Calculated properties

With rev-vdW-DF2, we obtain for Rh(acac)(CO) adsorbed on Al/Rh-terminated RhAl(110) (acac: acetylacetonate) a longest C-O bond length in the adsorbate of 1.28 Å and a d_Rh–C of the adsorbed species of 1.98 Å.
With rev-vdW-DF2, we obtain for Ti(CH3CH(CH3)O)2(NH) adsorbed on N/Ti-terminated TiN(100) a longest C-O bond length in the adsorbate of 1.43 Å and a d_Ti–N of the adsorbed species of 1.83 Å.
Calculations on Sc(acac)2 adsorbed on Sc/Si-terminated ScSi(010) (axes c < a < b) (acac: acetylacetonate) with rev-vdW-DF2 (remark: the program warned about an electronic state) yield a longest C-O bond length in the adsorbate of 1.43 Å and a longest Sc-C bond length in the adsorbate of 2.40 Å.
With rev-vdW-DF2, we obtain for Al(N(CH3)2)2(acac) adsorbed on Al-terminated θ-CuAl2(001) (acac: acetylacetonate) a longest C-O bond length in the adsorbate of 1.51 Å, a longest Al-N bond length in the adsorbate of 1.96 Å and a longest C-N bond length in the adsorbate of 1.50 Å.
Calculations on the ruthenium acetylacetonate complex Ru(acac)3 adsorbed on Ru(10-11) (acac: acetylacetonate) with rev-vdW-DF2 (remark: close to its periodic image, so may depend on the cell's size) yield a longest C-O bond length in the adsorbate of 1.41 Å and a longest C-H bond length in the adsorbate of 1.18 Å.
With rev-vdW-DF2, we obtain for Al(acac)(CH3)2(ads) on Rh(211) (acac: acetylacetonate) (remark: some starts fell apart, so it may be short-lived) a longest C-O bond length in the adsorbate of 1.32 Å and a d_Al–O of the adsorbed species of 1.85 Å.